Simulation summary

According to PBEsol, TiVO4 (Pmc21) has a largest V–ligand distance in the first coordination shell of 1.934 Å.